formula; space group; functional; remark; excess enthalpy over a mechanical mixture of P-6m2 Ba5Zn6 and P-6m2 Ba5Cd6 [meV per atom]
Cd2Zn4Ba5; Amm2, #38; HSE06; doubtful: it includes the strain energy of another functional's geometry; -5.522